regular Sn-Al bond with added F near the interface of amorphous Al2O3 on SnO(001), in the SnO, 0.7 Å away from interface 1 by TASK (remark: one site in one model; one charge is only metastable; the passivant doesn't stay bonded at the defect; the same calculation in HSE06 missed its lab check) => thermodynamic charge-state transition energy (+1/-1) from the valence band top of SnO -0.44 eV